First-principles data

compound; symmetry; system; theory; result
Ir2Al9; P21/c; -2.4% uniaxial strain along [001]; GGA-PBE; "distance from iridium to the furthest atom in its first coordination sphere 2.602 angstrom; average strain perpendicular to the loading direction 0.473 %"
IrCu3Al8; C222; -1.5% biaxial strain in the (010) plane; r²SCAN; "distance from iridium to the furthest atom in its first coordination sphere 2.571 angstrom; out-of-plane strain normal to (010) 1.145 %"